Computed values

MS2 run on MnOsAl (#129), uniaxial strain ε = -1% along [100] finished: density of electronic states g(E) within roughly 0.2 eV on either side of the Fermi level = 0.742 states/eV per atom
PBEsol+U+SOC run on Hg2SeTe (Pmmn) (remark: doubtful) finished: density of electronic states g(E) within roughly 0.2 eV on either side of the Fermi level = 0.501 states/eV per atom
PBEsol run on HfNbC (Fmmm) finished: density of electronic states g(E) within roughly 0.2 eV on either side of the Fermi level = 0.483 states/eV per atom, Voigt–Reuss–Hill shear modulus = 126.6 GPa, Hill-averaged Young's modulus = 319.6 GPa, orientationally averaged unscreened plasma frequency = 4.738 eV, directionally averaged resistivity–mean free path product = 11.54 10⁻¹⁶ Ω m², Poisson's ratio (Hill) = 0.263
mBEEF run on V2CuC (#166), constrained to the V2RhC lattice finished: density of electronic states g(E) within roughly 0.2 eV on either side of the Fermi level = 0.752 states/eV per atom, mean magnitude of the group velocity on the Fermi surface = 2.848 10⁵ m/s
r²SCAN run on Ca2Ag3La (P4/mmm), on the lattice of Ca2Mg3La finished: density of electronic states g(E) within roughly 0.2 eV on either side of the Fermi level = 0.751 states/eV per atom, orientationally averaged unscreened plasma frequency = 4.114 eV, ħω_p,ab = 4.109 eV, intraband plasma frequency ωp (E ∥ c) = 4.122 eV, directionally averaged resistivity–mean free path product = 16.73 10⁻¹⁶ Ω m², in-plane ρλ product = 16.54 10⁻¹⁶ Ω m²
rev-vdW-DF2 run on NiAu2CuSn2 (#71), pressurized to 4 GPa finished: density of electronic states g(E) within roughly 0.2 eV on either side of the Fermi level = 0.414 states/eV per atom
MS0 run on η-AuSn4 (#68), ε = +1.6% along [001], all other strain components zero finished: density of electronic states g(E) within roughly 0.2 eV on either side of the Fermi level = 0.430 states/eV per atom
PBEsol run on Au3In (#221) finished: density of electronic states g(E) within roughly 0.2 eV on either side of the Fermi level = 0.305 states/eV per atom, mean magnitude of the group velocity on the Fermi surface = 12.15 10⁵ m/s, orientationally averaged unscreened plasma frequency = 8.222 eV, directionally averaged resistivity–mean free path product = 8.893 10⁻¹⁶ Ω m²
HSE06 run on Mg5Ga (#155) finished: density of electronic states g(E) within roughly 0.2 eV on either side of the Fermi level = 0.332 states/eV per atom
mBEEF run on Sn2GeSi (#156), (11-20) biaxial strain, ε = +0.75% finished: density of electronic states g(E) within roughly 0.2 eV on either side of the Fermi level = 0.202 states/eV per atom, mean magnitude of the group velocity on the Fermi surface = 4.240 10⁵ m/s, ΔE vs. the undeformed cell = 0.937 meV atom⁻¹, mean in-plane stress (negative in compression) = 0.851 GPa
HSE12s run on Au7Sn (Fm-3m), on the lattice of Pt7Sn finished: density of electronic states g(E) within roughly 0.2 eV on either side of the Fermi level = 0.263 states/eV per atom
vdW-DF2 run on Ti3NbCN3 (P4mm) finished: density of electronic states g(E) within roughly 0.2 eV on either side of the Fermi level = 0.480 states/eV per atom